DFT results

| Crystal | Space group | Case | Theory | E_strain [meV atom⁻¹] | Half-trace of the in-plane stress tensor (compression negative) [GPa] |
|---|---|---|---|---|---|
| YScInN3 | I4mm, tetragonal | +4.5% biaxial strain in the (110) plane, other dimensions held | PET-OMat-S (machine-learned potential) | 50.29 | 11.57 |